Simulation summary

BaSr₂TiSn₂O₉ (P3m1, trigonal) was studied in r2SCAN meta-GGA (remark: doubtful: the cell and its end members may not have kept one structure), where its Ba₃TiSn₂O₉–Sr₃TiSn₂O₉ mixing energy (P3̄m1 endmembers as reference) equals 2.665 meV per atom.
Ba2SrTiSn2O9 (P-3m1) was studied in rigid-ion Morse (force field) (remark: doubtful: the cell and its end members may not have kept one structure), where its Ba₃TiSn₂O₉–Sr₃TiSn₂O₉ mixing energy (P3̄m1 endmembers as reference) equals 2.841 meV per atom.